Calculated properties

formula & case & theory & remark & result \\
\hline
clean cobalt (0001) surface & ordered monolayer of the thiol C6H5F9S (R-SH → RS* + ½ H2, R = 1H,1H,2H,2H-perfluorohexyl), molecules packed at 3.17 per nm², 1 to a cell & rev-vdW-DF2 & not checked against measurements & per-molecule reaction energy ΔEr (from the uncoated surface and gaseous reactant, ΔEr < 0 favorable) -2.09 eV; reaction energy per unit area relative to the uncoated surface and gas-phase molecules (negative = favorable) -6.6 eV/nm²; WF of the uncoated surface 5.23 eV \\
bare RuAl(110) surface & ordered monolayer of the thiol C11H24S (R-SH → RS* + ½ H2, R = undecyl), molecules packed at 3.19 per nm², 2 to a cell & r2SCAN+rVV10 on rev-vdW-DF2 geometries & not checked against measurements; r2SCAN+rVV10's magnetism here may be an artefact & per-molecule reaction energy ΔEr (from the uncoated surface and gaseous reactant, ΔEr < 0 favorable) -3.08 eV; WF of the uncoated surface 4.82 eV \\
bare GaN(10-10) surface & ordered monolayer of the phosphonic acid C18H39O3P (R-PO(OH)2 → RPO3H* + H*, R = octadecyl, H* on a surface anion), molecules packed at 3.04 per nm², 1 to a cell & optB88-vdW on rev-vdW-DF2 geometries & not checked against measurements; protons moved, so the layer isn't quite the equation's product & per-molecule reaction energy ΔEr (from the uncoated surface and gaseous reactant, ΔEr < 0 favorable) -7.26 eV \\
bare wurtzite ZnO(10-10) & ordered monolayer of the thiol C11H24S (R-SH → RS* + H*, R = undecyl, H* on a surface anion), 3.98 molecules per nm², 2 per cell & r2SCAN+rVV10 on rev-vdW-DF2 geometries & not checked against measurements & per-molecule reaction energy ΔEr (from the uncoated surface and gaseous reactant, ΔEr < 0 favorable) -2.84 eV \\
clean tantalum (110) surface & ordered monolayer of the phosphonic acid C4H11O3P (R-PO(OH)2 → RPO3* + H2, R = butyl), molecules packed at 3.72 per nm², 2 to a cell & BEEF-vdW on rev-vdW-DF2 geometries & not checked against measurements & per-molecule reaction energy ΔEr (from the uncoated surface and gaseous reactant, ΔEr < 0 favorable) -3.91 eV; WF of the uncoated surface 5.01 eV \\
bare NiAl(110) surface & ordered monolayer of the amine C8H19N (R-NH2 → RNH2*, R = octyl), molecules packed at 4.33 per nm², 1 to a cell & optB88-vdW on rev-vdW-DF2 geometries & not checked against measurements & per-molecule reaction energy ΔEr (from the uncoated surface and gaseous reactant, ΔEr < 0 favorable) -1.61 eV \\
clean aluminum (111) surface & ordered monolayer of the alkyne C12H5F17 (R-C≡CH → RCC* + ½ H2, R = 1H,1H,2H,2H-perfluorodecyl), molecules packed at 2.9 per nm², 1 to a cell & BEEF-vdW on rev-vdW-DF2 geometries & not checked against measurements; a thicker slab binds a little more weakly & per-molecule reaction energy ΔEr (from the uncoated surface and gaseous reactant, ΔEr < 0 favorable) -1.15 eV \\
clean silver (111) surface & ordered monolayer of the phosphonic acid C4H11O3P (R-PO(OH)2 → RPO3* + H2, R = butyl), molecules packed at 3.47 per nm², 1 to a cell & r2SCAN+rVV10 on rev-vdW-DF2 geometries & not checked against measurements & per-molecule reaction energy ΔEr (from the uncoated surface and gaseous reactant, ΔEr < 0 favorable) -0.50 eV; WF of the uncoated surface 4.51 eV \\